Calculated properties

A neutral Ge monovacancy (site 3 of 3) in Ba2Pt3PdGe4 in P-4m2 (30-atom simulation cell, with respect to the elemental phases) was studied in PET-OMat-S (machine-learned potential), where its formation enthalpy equals 1.2 eV.

Within AM05, a neutral N vacancy (next to 6 Sc) in YSc4AlN6 in Pm (24-atom cell, from the pure elements) (remark: doubtful: it includes the strain energy of another functional's geometry) is found to have a formation enthalpy of 4.1 eV.

Within DFT-PBEsol, a neutral Ge-on-Si antisite in Zr2Cu2GeSiP2 in P-4m2 (32-atom simulation cell, with respect to the elemental phases) is found to have a formation enthalpy of 0.1 eV.

Within PET-OMat-S (machine-learned potential), a neutral Al monovacancy (next to 10 Al and 2 Au) in AuAl7 in Fm-3m (supercell size: 64 atoms, chemical potential limit: Au-rich) is found to have a formation enthalpy of 0.2 eV.